Simulation summary

crystal; symmetry; case; functional; remark; result
Ta; Im-3m; B migration by the interstitial mechanism, path: the lowest for long-range travel; RPBE; -; migration barrier 1.04 eV
amorphous indium-gallium oxide (1:2 In:Ga); -; random atom, in the absence of defects; LAK ΔSCF on r2SCAN geometries; "not checked against measurements; a learned potential made the glass"; "core-level Ga 2p binding-energy shift (relative to its element's mean in the defect-free film, mean over 4 sites) 0.04 eV; core-level Ga 2p binding-energy shift (relative to its element's mean in the defect-free film, lowest of 4 sites) -0.11 eV; core-level Ga 2p binding-energy shift (relative to its element's mean in the defect-free film, highest of 4 sites) 0.13 eV; scatter (1σ) of the core-level Ga 2p binding-energy shift (over 4 sites) 0.11 eV; core-level In 3d binding-energy shift (relative to its element's mean in the defect-free film, mean over 4 sites) 0.18 eV; core-level In 3d binding-energy shift (relative to its element's mean in the defect-free film, lowest of 4 sites) -0.11 eV"